Simulation summary

[r²SCAN] wurtzite GaN in P63mc, Cd on Ga's site next to interstitial F, charge -1, C1 but nearly Cs symmetry, local vibrational mode: the 8th highest of 8, in a phonon gap: fractional contribution of the defect's fluorine atom to the kinetic energy of the mode = 0.65, fraction of the mode's kinetic energy on one N atom 2.27 Å from the defect F atom = 0.07, fraction of the mode's kinetic energy on one N atom 2.42 Å from the defect F atom = 0.04, fractional contribution to the mode kinetic energy from a Ga neighbour 2.05 Å away from the F of the defect = 0.03, fraction of the mode's kinetic energy on one N atom 2.33 Å from the defect F atom = 0.02, angle of the mode eigenvector to the crystallographic c axis at the defect's fluorine atom = 74 degrees
[CCSD(T)//ωB97X-D3(BJ)] gas-phase formation of GeH3SCH3 and H2 from GeH4 and CH3SH by protonolysis: heat of reaction ΔH at 298 K = -27.5 kJ/mol
[r2SCAN+rVV10] vanadium on Mo's site beside O on Te's site in free-standing monolayer 2H-MoTe2 (remark: the carrier is lower when delocalised; such values missed their lab check): (0/1+) thermodynamic transition level above the valence band edge = -0.26 eV, (0/1+) thermodynamic transition level below the conduction band edge = 1.44 eV, (+1/0) transition level referenced to vacuum = -5.34 eV
[rev-vdW-DF2 with spin-orbit coupling] a parallel bilayer of GaSe-type AlS in AbbA BccB stacking, sites lettered from the bottom, anions in capitals (remark: not checked against measurements): VBM energy at 0.27 of the way from Γ to K, with the vacuum level above the slab set to zero = -6.199 eV, fraction of the VBM probability density in layer 1 from the bottom = 51 %, fraction of the VBM probability density in layer 2 from the bottom = 49 %, vacuum-aligned CBM at M (top-side vacuum reference) = -4.372 eV, CBM weight on layer 1 from the bottom = 40 %, CBM weight on layer 2 from the bottom = 60 %